- BaRh2AsP [No. 107]: DFT (r2SCAN) L* (CIELAB colour) 67, CIELAB red-green coordinate a* -1, CIELAB yellow-blue coordinate b* 1, C* value in CIELAB color space 1
- V4ZnGeC2 [P-6m2]: DFT (r2SCAN) L* (CIELAB colour) 77, CIELAB red-green coordinate a* 4, CIELAB yellow-blue coordinate b* 5, C* value in CIELAB color space 6
- LaNi3PtB [No. 191]: DFT (r2SCAN) L* (CIELAB colour) 80, CIELAB red-green coordinate a* 0.00, CIELAB yellow-blue coordinate b* 2, C* value in CIELAB color space 2
- Sc4PdInAl2 [No. 166]: DFT (r2SCAN) L* (CIELAB colour) 75, CIELAB red-green coordinate a* 0.00, CIELAB yellow-blue coordinate b* 7, C* value in CIELAB color space 7
- BiScS2 [R-3m]: DFT (r2SCAN) L* (CIELAB colour) 68, CIELAB red-green coordinate a* -8, CIELAB yellow-blue coordinate b* 11, C* value in CIELAB color space 14
- BaCu2Al3 [No. 63]: DFT (r2SCAN) L* (CIELAB colour) 80, CIELAB red-green coordinate a* 1, CIELAB yellow-blue coordinate b* -1, C* value in CIELAB color space 1
- CsGa7 [R-3m]: DFT (r2SCAN) L* (CIELAB colour) 82, CIELAB red-green coordinate a* -1, CIELAB yellow-blue coordinate b* -3, C* value in CIELAB color space 3
- Zr2RhSi [No. 38]: DFT (r2SCAN) L* (CIELAB colour) 80, CIELAB red-green coordinate a* -2, CIELAB yellow-blue coordinate b* 6, C* value in CIELAB color space 7
- CaPtGa3 [No. 107]: DFT (r2SCAN) L* (CIELAB colour) 87, CIELAB red-green coordinate a* -4, CIELAB yellow-blue coordinate b* 13, C* value in CIELAB color space 14
- CeOs2Si2 [No. 139]: DFT (r2SCAN) L* (CIELAB colour) 73, CIELAB red-green coordinate a* 1, CIELAB yellow-blue coordinate b* 1, C* value in CIELAB color space 2
- Pd6Cu5Au [Cmmm]: DFT (r2SCAN) L* (CIELAB colour) 82, CIELAB red-green coordinate a* 1, CIELAB yellow-blue coordinate b* 4, C* value in CIELAB color space 4
- TiVWCr [No. 216]: DFT (r2SCAN) L* (CIELAB colour) 79, CIELAB red-green coordinate a* -2, CIELAB yellow-blue coordinate b* -1, C* value in CIELAB color space 2
- TiMnGe [P-62m]: DFT (r2SCAN) L* (CIELAB colour) 76, CIELAB red-green coordinate a* 8, CIELAB yellow-blue coordinate b* 3, C* value in CIELAB color space 8
- CaYIr4 [No. 216]: DFT (r2SCAN) L* (CIELAB colour) 87, CIELAB red-green coordinate a* 0.00, CIELAB yellow-blue coordinate b* 1, C* value in CIELAB color space 1
- Mo3Se4 [R-3]: DFT (r2SCAN) L* (CIELAB colour) 69, CIELAB red-green coordinate a* 3, CIELAB yellow-blue coordinate b* 2, C* value in CIELAB color space 4
- ScMgCu4Zn2 [No. 123]: DFT (r2SCAN) L* (CIELAB colour) 82, CIELAB red-green coordinate a* -1, CIELAB yellow-blue coordinate b* 11, C* value in CIELAB color space 11